Computed values

elementary step *AlI → *Al + *I on Mo(321) by rev-vdW-DF2 (remark: this method puts whole depositions too far uphill) -> reaction energy (each species adsorbed separately) -0.37 eV
amorphous SiO2 with 4.1 Si-CH3 per nm², etch step (*O)2Si(CH3)2 + H2O(g) → (*O)Si(CH3)2(OH) + *OH (H2O breaking the Si-O back bond), at the Si that starts bonded to O at 1.64, O at 1.65, C at 1.84 and C at 1.85 Å, whose 1.64 Å bond breaks, 1.45 nm² cell by r2SCAN+rVV10 (remark: not checked against measurements; may include the release of crowding strain; one patch of a glass that a learned potential made; one site of one small amorphous model) -> reaction energy (from the separated reactants to the product) -0.40 eV